InLaSe2 (Pmn21)
functional: optB88-vdW
effective mass of electrons: 0.54 m_0

AgYSSe (P21)
functional: HSE06
effective mass of electrons: 0.43 m_0

TiBaN2 (P4/nmm)
functional: PBEsol
remark: doubtful
effective mass of electrons: 0.22 m_0

InBiCa2S5 (Cmc21)
functional: PBEsol
effective mass of electrons: 0.27 m_0

In3Na3SeS5 (P31m)
functional: r2SCAN
remark: doubtful
effective mass of electrons: 0.51 m_0

Pb2MgSe3 (P-3m1), biaxially strained by +2.4% in the (0001) plane, cell otherwise fixed
functional: r2SCAN
remark: doubtful
effective mass of electrons: 0.17 m_0

Mg3BeO4 (I-42m)
functional: PBEsol
effective mass of electrons: 0.36 m_0

ordered RbLiCdSe0.5S1.5 (C2)
functional: PBEsol
effective mass of electrons: 0.22 m_0

SrPbBa2O4 (Cmmm)
functional: mBJ
remark: doubtful
effective mass of electrons: 1.09 m_0

In2AlPAs2 (P3m1)
functional: mBEEF
effective mass of electrons: 0.08 m_0

Ga4In3P6As (R3m)
functional: PBEsol
effective mass of electrons: 0.07 m_0

Sn2GeSe2S (Cm)
functional: HSE03
effective mass of electrons: 0.24 m_0

Ga4As2BiP (I-4)
functional: mBJ
effective mass of electrons: 0.06 m_0

InLuF4 (C2/c)
functional: r2SCAN
effective mass of electrons: 0.54 m_0

BSeF (P3m1)
functional: rev-vdW-DF2
remark: doubtful
effective mass of electrons: 0.40 m_0

Si2STe3 (Cm)
functional: vdW-DF2
effective mass of electrons: 0.60 m_0